According to r²SCAN with HSE06 band edges, Mn_Sc in cubic Sc₂O₃ [Ia3̄, No. 206] (site 24d at 0.29 0 0.25) has an ε(-/2-) − E_v of 5.69 eV and an E_c − ε(-/2-) of 0.01 eV.